Calculated properties

[rev-vdW-DF2] hydroxylated (101) face of α-cristobalite SiO2 with 4.9 OH nm⁻² present as single silanols, band of the bend of OH bonded to Si (mixed with the Si-O stretch of OH bonded to Si; motion of the slab's own bonds; 2 modes per cell) at the reacting site before the step O-H* + SiPh(OMe)3 → O-SiPh(OMe)2* + MeOH, simulation cell of 1.6 nm² (remark: not checked against measurements): out-of-plane IR intensity per cell = 21 km/mol